Calculated properties

r2SCAN predicts that Ti₂SnC MAX phase has a theoretical energy gap of 0.0 eV.
r2SCAN+rVV10 gives the (0001) face of Mg₂Al₂Se₃S₂ (P3̄m1) a surface formation energy of 0.1 J/m².
linear response in r2SCAN gives Ho₃Pt₄ (R3̄) a λep of 0.27.
r2SCAN gives the (100) surface of Ag2GeS3 (P21/c) a surface formation energy of 0.3 J/m².
r2SCAN gives V₃C₂ (R3̄m) an average volume per atom of 10 Å³/atom.
r2SCAN gives Ba₆Ti₇Ta₉O₄₂ (P3) a bulk elastic modulus of 150 GPa.
In the lab, SrGeO3 (triclinic, P-1) shows a density of 4.47 g/cm³ (direct density measurement). r2SCAN gives SrGeO₃ (P1̄) a ρ_calc of 4.56 g/cm3, a decomposition energy (negative if stable) of -33 meV atom⁻¹ and an atomization energy per atom of 5.32 eV/atom.
r2SCAN gives Ta₂C (Pbcn) an imaginary part of the interband dielectric function averaged over 800–2500 nm of 37.2, a spectrally averaged (700–1350 nm) volume-normalised absorption of a small nanosphere in water of 4.7 μm² per μm³ and a spectrally averaged (400–700 nm) volume-normalised absorption of a small nanosphere in water of 12.2 μm² per μm³.